Q: What does LAK on r2SCAN geometries give for an O atom (bonded to 1 In, 1 Ga and 1 Zn; 3.18 Å from the defect) at interstitial H (charge -1; as a hydroxyl; nearest metals Zn at 2.4 Å, In at 2.6 Å, In at 3.0 Å, Ga at 3.2 Å and Ga at 3.2 Å) in low-density non-crystalline InGaZnO4 (mass density 5.24 g/cm³) (remark: such values missed their lab check; a learned potential made the glass; metals trap two of the electrons, and in HSE06 such forms are almost never as stable as charge +1; includes a lasting rearrangement of the glass)?
A: The quadrupole coupling C_Q of ¹⁷O is 4.83 MHz.

Task: estimate the DFT (r2SCAN) result for an O atom (bonded to 3 Ga; 3.45 Å from the defect) at interstitial H (charge -1; as H on metal; nearest metals Ga at 1.5 Å, Ga at 3.0 Å, Ga at 3.1 Å, Ga at 3.1 Å and Ga at 3.2 Å) in Ga2O3 in the amorphous phase (remark: such values missed their lab check; a learned potential made the glass; usually not the lowest form at this charge).
Answer: quadrupole coupling C_Q of ¹⁷O 6.43 MHz and field-gradient asymmetry η 0.39